At the mTASK level, rock-salt BaTe (space group Fm-3m) (-1.5% biaxial strain in the (001) plane) shows a computed min. direct gap of 3.663 eV. According to PBEsol, Al2Y2Sc3N7 (space group R-3m) has a C44 of 129.6 GPa, a ν_VRH of 0.239, an aggregate compressional wave velocity VP of 8.759 km s⁻¹, a transverse sound velocity vt of the polycrystalline aggregate of 5.132 km s⁻¹ and a Debye temperature from elastic constants of 756.6 K. At the PBEsol level, SnSi4C5 (space group I-4m2) shows a shear modulus (VRH average) of 154.4 GPa, an aggregate Young's modulus Y (VRH) of 369.1 GPa, a C11 of 446.7 GPa, a C12 of 30.78 GPa and a C13 of 130.4 GPa. At the PET-OMat-S (machine-learned potential) level, Pt2RhSc (space group P4/mmm) (uniaxial strain ε = +1% along [100]) (remark: without LO-TO splitting) shows a highest phonon wavenumber at q = 0 (without LO–TO splitting) of 233 cm⁻¹. At the r2SCAN level, LiTiRuSb (space group F-43m) shows a lattice parameter along the a axis of 6.242 Å, a mass density of 7.582 g/cm^3 and an average nearest-neighbor distance ⟨dNN⟩ of 2.703 Å. At the PBEsol level, CaIn2O4 (space group Cmcm) (remark: without LO-TO splitting) shows a highest phonon wavenumber at q = 0 (without LO–TO splitting) of 611 cm⁻¹. At the PET-OMAD-S (machine-learned potential) level, ZnMgCdS3 (space group Cc) shows a mean atomic volume of 22.0 Å³/atom. According to HSE06, CdSiPAs (space group I212121) (lattice parameters set to MgSiPAs values) has a computed band-gap energy of 1.72 eV.